Within PBEsol, Si: the Si(001) surface with 3 Ge and 2 H added, and 1 Si removed, structure adf403 is found to have an energy referenced to the starting point of 1.30 eV.